Simulation summary

- CoMnSi (space group Pnma, orthorhombic), (100) face, 5.6 Å thick film: DFT-PBEsol net magnetic moment μ 1.34 Bohr magnetons per atom
- CoTiO3 (space group R-3): DFT-HSE06 net magnetic moment μ 0.60 Bohr magnetons per atom